DFT results

r²SCAN+rVV10 predicts that an inhibitor layer of butylphosphonic acid (bound by BuPO3H2 + OH* → PC4H10O3* + H2O) on disordered RuO2 layer on Ru(0001), with 3.8 OH per nm² (a model of ruthenium's native oxide) (1.57 nm² cell) (remark: this method missed its lab check on layers' densities and losses; one patch of a glass that a learned potential made; sensitive to the site) has a saturation packing density, limited by available sites or by a loss of over 1.5 eV in energy gain relative to the first molecule of 3.8 molecules per nm².
transition-state theory on optB88-vdW//r²SCAN+rVV10 predicts that bis(cyclopentadienyl)dimethylhafnium adsorbed on wurtzite-type CoO(0001) surface with a bridging OH coverage of 5.7 nm⁻² (model of the native oxide of Co) (A = 1.40 nm² per cell) (remark: not checked against measurements; this method nearly closes the oxide's gap) has a k_B T² d ln k_des/dT for molecular desorption at 250 °C of 0.76 eV, a lg(k_des/s⁻¹), molecular desorption, T = 150 °C of 8.5, a lg(k_des/s⁻¹), molecular desorption, T = 250 °C of 10.2, a lg(k_des/s⁻¹), molecular desorption, T = 350 °C of 11.4 and a lg(k_des/s⁻¹), molecular desorption, T = 450 °C of 12.2.
transition-state theory on HSE06-D3(BJ)//r²SCAN+rVV10 predicts that the reaction O-[C5H10F3Si]* + HfCl4 → O-HfCl3* + [C5H10F3Si]Cl at a full inhibitor layer of (dimethylamino)dimethyl(3,3,3-trifluoropropyl)silane (bound by SiMe2(C2H4CF3)(NMe2) + H* → SiC5H10F3* + C2H7N; 2.1 per nm²) on amorphous SiO₂ with 4.1×10¹⁴ OH/cm² (1.45 nm² slab cell, gas phase at 10 Pa) (remark: not checked against measurements; one patch of a glass that a learned potential made; the slab has a lower form; with estimated vibrations) has a log10 of the surface reaction rate constant relative to the adsorbed state, k in s⁻¹, T = 250 °C of -6.9.
optB88-vdW//r²SCAN+rVV10 gives MoO2Cl2 adsorbed on a full inhibitor layer of aniline (bound by aniline → C6H6N* + ½ H2; 3.9 per nm²) on Mo(110), with half a layer of O in threefold hollows (2×1) (1.82 nm² cell) (remark: not checked against measurements) a ΔE_ads for the molecularly adsorbed state (negative = stable) of -0.62 eV.
transition-state theory on optB88-vdW//r²SCAN+rVV10 gives the reaction O-[C6H11]* + HfCl4 → O-HfCl3* + [C6H11]Cl at a full inhibitor layer of 3-hexyne (bound by hexyne + H* → C6H11*; 2.8 per nm²) on Cu2O(100) with 5.6 bridging OH per nm² (a model of copper's native oxide) (1.43 nm² cell, gas at 10 Pa) (remark: not checked against measurements; a higher saddle may lie on the way; an unconfirmed saddle; with estimated vibrations) a log10 of the surface reaction rate constant relative to the adsorbed state, k in s⁻¹, T = 250 °C of -16.6.
RPBE//r²SCAN+rVV10 gives the reaction SiMe3(NMe2) → C5H14NSi* + H* (by C-H scission, on the surface's metal atoms; SiMe3(NMe2) = (dimethylamino)trimethylsilane) on bare TaN(100) (cubic, distorted) (A = 1.54 nm² per cell) (remark: r2SCAN+rVV10 missed its lab check on barriers; a structure isn't fully relaxed; its electronic state is in doubt; the ideal slab's distortion is peculiar to this cell) an activation energy E_a referenced to the adsorbed state of 0.83 eV and a transition-state level, with the zero of energy at the separated reactants of 1.58 eV.
transition-state theory on r²SCAN+rVV10 predicts that the reaction [C4H9O3P]H* + Hf(NMe2)4 → [C4H9O3P]Hf(NMe2)3* + HNMe2 (Hf(NMe2)4 = tetrakis(dimethylamido)hafnium) at a full inhibitor layer of butylphosphonic acid (bound by BuPO3H2 → PC4H10O3* + ½ H2; 4.8 per nm²) on clean Pt(111) surface (1.67 nm² slab cell, gas phase at 10 Pa) (remark: not checked against measurements; a chelated product may be lower; an upper limit; with estimated vibrations) has an Arrhenius activation energy for desorption of the gaseous product at 250 °C of 0.71 eV, a log10(A_des / s⁻¹) for the gaseous product at 250 °C of 17.5 and a log10[k_des(product) (s⁻¹)] at 250 °C of 10.6.
optB88-vdW//r²SCAN+rVV10 gives the reaction InMe3 → InMe2* + Me* (InMe3 = trimethylindium) at a full inhibitor layer of aniline (bound by aniline → C6H6N* + ½ H2; 4.5 per nm²), less one molecule per cell, on clean TiN(100) surface (A = 1.78 nm² per cell) (remark: not checked against measurements) a ΔE, separated reactants → adsorbed products of -0.25 eV.
HSE06-D3(BJ)//r²SCAN+rVV10 predicts that the reaction Hf(NMe2)4 → HfC8H24N4(H)* (in which the surface's O-H bond parts, with what it took from the surface in brackets; Hf(NMe2)4 = tetrakis(dimethylamido)hafnium) at a full inhibitor layer of dichlorodimethylsilane (bound by SiMe2Cl2 + H* → SiC2H6Cl* + HCl; 3.3 per nm²) on amorphous HfO₂ with 6.7×10¹⁴ OH/cm² (A = 1.19 nm² per cell) (remark: not checked against measurements; one patch of a glass that a learned potential made) has a transition-state level, with the zero of energy at the separated reactants of 0.06 eV, an activation energy E_a referenced to the adsorbed state of 0.85 eV and a ΔE, separated reactants → adsorbed products of -0.46 eV.
transition-state theory on r²SCAN+rVV10 predicts that the reaction HfCp(NMe2)3 → C11H22HfN3* + H* (by C-H scission; HfCp(NMe2)3 = (cyclopentadienyl)tris(dimethylamido)hafnium) at a full inhibitor layer of benzenethiol (bound by PhSH → C6H5S* + ½ H2; 1.9 per nm²) on bare Ru(0001) (1.57 nm² cell, gas at 10 Pa) (remark: not checked against measurements; the inhibitors move aside, over an unknown barrier; with estimated vibrations) has an activation energy for reaction out of the adsorbed state from the Arrhenius equation at 250 °C of 1.03 eV, a log10(ν / s⁻¹) of the reaction out of the adsorbed state at 250 °C of 8.4, a log10 of the surface reaction rate constant relative to the adsorbed state, k in s⁻¹, T = 250 °C of -1.5, a log10 of the reverse rate constant in s⁻¹ at 250 °C of 6.5 and a log10 of the fraction of impinging molecules that react at 250 °C of -12.9.
HSE06-D3(BJ)//r²SCAN+rVV10 gives the reaction O-[C3H9Si]* + ZnEt2 → O-ZnEt* + [C3H9Si]Et (ZnEt2 = diethylzinc) at a full inhibitor layer of (dimethylamino)trimethylsilane (bound by SiMe3(NMe2) + H* → SiC3H9* + C2H7N; 2.7 per nm²) on amorphous Al₂O₃ with 7.2×10¹⁴ OH/cm² (A = 1.11 nm² per cell) (remark: not checked against measurements; one patch of a glass that a learned potential made; the slab has a lower form) a transition-state level, with the zero of energy at the separated reactants of 1.26 eV, an activation energy E_a referenced to the adsorbed state of 2.05 eV, a ΔE, separated reactants → adsorbed products of -0.25 eV and a ΔE_r for non-interacting reactants going to non-interacting products of 0.46 eV.
transition-state theory on optB88-vdW//r²SCAN+rVV10 gives tricarbonyl(trimethylenemethane)ruthenium adsorbed on a full inhibitor layer of (dimethylamino)trimethylsilane (bound by SiMe3(NMe2) → SiC5H14N* + ½ H2; 2.0 per nm²) on bare Rh(111) (0.99 nm² cell, gas at 10 Pa) (remark: not checked against measurements; its electronic state is in doubt; r2SCAN+rVV10's magnetism here may be an artefact; with estimated vibrations) a base-10 logarithm of the equilibrium fractional coverage of the intact adsorbate at 250 °C, without reactions of -5.6.
rev-vdW-DF2//r²SCAN+rVV10 predicts that bis(diethylamino)silane adsorbed on a full inhibitor layer of aniline (bound by aniline → C6H6N* + ½ H2; 5.4 per nm²) on clean Cu(111) surface (A = 1.48 nm² per cell) (remark: not checked against measurements) has a ΔE_ads for the molecularly adsorbed state (negative = stable) of -0.50 eV.
ωB97M-V//r²SCAN+rVV10 gives the reaction MoOF3* + H2 → MoHF3(OH)* on native W oxide modelled as amorphous WO₃ at an OH density of 4.1 nm⁻², after the reaction O-H* + MoOF₄ → O-MoOF₃* + HF (A = 1.46 nm² per cell) (remark: not checked against measurements; one patch of a glass that a learned potential made; the precursor's own reaction is doubtful) a reaction energy to the adsorbed products relative to the separated reactants (annealed surface) of 0.84 eV.
transition-state theory on rev-vdW-DF2//r²SCAN+rVV10 gives MoO2Cl2 adsorbed on a full inhibitor layer of (dimethylamino)trimethylsilane (bound by SiMe3(NMe2) + H* → SiC3H9* + C2H7N; 3.3 per nm²), less one molecule per cell, on Si₀.₅Ge₀.₅(100):OH,H with OH on Si and H on Ge in each dimer, alternating sides along the row (A = 1.22 nm² per cell) (remark: not checked against measurements; one random arrangement of the alloy; with estimated vibrations) a k_B T² d ln k_des/dT for molecular desorption at 400 °C of 0.64 eV, a lg(k_des/s⁻¹), molecular desorption, T = 250 °C of 11.7 and a lg(k_des/s⁻¹), molecular desorption, T = 400 °C of 13.1.
transition-state theory on HSE06-D3(BJ)//r²SCAN+rVV10 predicts that the reaction O-H* + MoCl5 → O-MoCl4* + HCl on Si(100)-(2×1), with one OH and one H on each dimer, and every OH on the same side of the row (1.18 nm² cell, gas at 10 Pa) (remark: r2SCAN+rVV10 missed its lab check on sticking probabilities; a lower, reacted state exists; other bonds change too) has a log10 of the reverse rate constant in s⁻¹ at 250 °C of 11.2 and a log10 of the fraction of impinging molecules that react at 250 °C of 0.0.
transition-state theory on optB88-vdW//r²SCAN+rVV10 gives the reaction N-H* + Ru(PhEt)(Et-chd) → N-Ru(PhEt)(Et-chd·H)* (Ru(PhEt)(Et-chd) = (1-ethyl-1,4-cyclohexadiene)(ethylbenzene)ruthenium) on amorphous Si3N4 with 4.3 F and 4.3 NH per nm² (1.16 nm² cell, gas at 10 Pa) (remark: r2SCAN+rVV10 missed its lab check on sticking probabilities; a lower path may exist; crowded by its periodic images; its edge-sharing tetrahedra may be unusually reactive; one patch of a glass that a learned potential made; the saddle may be that of another motion; the slab has a lower form; with estimated vibrations) a log10 of the surface reaction rate constant relative to the adsorbed state, k in s⁻¹, T = 250 °C of -2.5.
transition-state theory on optB88-vdW//r²SCAN+rVV10 gives the reaction HfCl4 → HfCl3* + Cl* at a full inhibitor layer of imidazole (bound by imidazole → C3H3N2* + ½ H2; 6.1 per nm²), less one molecule per cell, on clean W(110) surface (1.48 nm² slab cell, gas phase at 10 Pa) (remark: not checked against measurements; an unconfirmed saddle; the inhibitors move aside, over an unknown barrier; the product can fall back, so it assumes a further step that takes 1 s; with estimated vibrations) a log10(r_net / s⁻¹) per site at 150 °C, competing reactions neglected of -0.6, a log10(r_net / s⁻¹) per site at 250 °C, competing reactions neglected of -2.7 and a log10(r_net / s⁻¹) per site at 350 °C, competing reactions neglected of -4.5.
transition-state theory on optB88-vdW//r²SCAN+rVV10 gives the reaction Si-H* + Ru(tmm)(CO)3 → Si-Ru(CO)3(tmm·H)* (Ru(tmm)(CO)3 = tricarbonyl(trimethylenemethane)ruthenium) on 4H-SiC(0001) with 1 ML of H (one atop each surface Si) (0.98 nm² slab cell, gas phase at 10 Pa) (remark: r2SCAN+rVV10 missed its lab check on sticking probabilities; on the hexagonally stacked one of this polytype's two terraces; the product can fall back, so it assumes a further step that takes 1 s; with estimated vibrations) a log10(r_net / s⁻¹) per site at 150 °C, competing reactions neglected of -20.2, a log10(r_net / s⁻¹) per site at 250 °C, competing reactions neglected of -16.4, a log10(r_net / s⁻¹) per site at 350 °C, competing reactions neglected of -13.8 and a log10(r_net / s⁻¹) per site at 450 °C, competing reactions neglected of -13.0.
rev-vdW-DF2//r²SCAN+rVV10 predicts that the reaction Ru(dmbd)(CO)3 → Ru(dmbd)(CO)2* + CO* (Ru(dmbd)(CO)3 = tricarbonyl(2,3-dimethylbutadiene)ruthenium) on W-terminated WC(0001), bare (A = 0.88 nm² per cell) (remark: r2SCAN+rVV10 missed its lab check on barriers; a lower path may exist; other bonds change too) has an activation energy E_a referenced to the adsorbed state of 0.73 eV and a transition-state level, with the zero of energy at the separated reactants of -4.44 eV.
rev-vdW-DF2//r²SCAN+rVV10 gives H2 adsorbed on amorphous Ta₂O₅ with an OH density of 4.7 nm⁻² and an adsorbed O-Mo(C₆H₆)(C₆H₆·H)* left by O-H* + Mo(C₆H₆)₂ (A = 1.27 nm² per cell) (remark: not checked against measurements; one patch of a glass that a learned potential made; the slab has a lower form) a ΔE_ads for the molecularly adsorbed state (negative = stable) of -0.07 eV.
transition-state theory on r²SCAN+rVV10 gives dimethylbis(methylcyclopentadienyl)hafnium adsorbed on clean (001) surface of C54-TiSi₂ (1.57 nm² slab cell, gas phase at 10 Pa) (remark: not checked against measurements; includes a rearrangement of the surface; the slab has a lower form) a base-10 logarithm of the equilibrium fractional coverage of the intact adsorbate at 250 °C, without reactions of 0.0.
transition-state theory on HSE06-D3(BJ)//r²SCAN+rVV10 predicts that the reaction O-H* + Ru(tmm)(CO)3 → O-Ru(CO)3(tmm·H)* (Ru(tmm)(CO)3 = tricarbonyl(trimethylenemethane)ruthenium) at a full inhibitor layer of bis(dimethylamino)dimethylsilane (bound by SiMe2(NMe2)2 + H* → SiC4H12N* + C2H7N; 2.0 per nm²) on amorphous MoO3 with 4.1 OH per nm² (a model of molybdenum's native oxide) (1.46 nm² cell, gas at 10 Pa) (remark: not checked against measurements; a structure isn't fully relaxed; from a constrained structure, not a true saddle; one patch of a glass that a learned potential made; with estimated vibrations) has an activation energy for reaction out of the adsorbed state from the Arrhenius equation at 250 °C of 1.72 eV, a log10 of the surface reaction rate constant relative to the adsorbed state, k in s⁻¹, T = 250 °C of -3.4, a log10 of the reverse rate constant in s⁻¹ at 250 °C of 3.0 and a lg(r_f / s⁻¹) per site, reverse reaction excluded, T = 250 °C of -12.6.